With PBEsol, we obtain for a 2D slab of Zr<sub>4</sub>S<sub>6</sub>TeSe a VBM depth below vacuum of 5.51 eV.